Computed values

crystal & space group & functional & result \\
\hline
Au3Ag8 & C2/m & HISS & computed energy band gap 0.00 eV \\
VTiSi & #129 & DFT-r2SCAN & average DOS within approximately ±0.4 eV of the Fermi level 0.548 states/eV per atom \\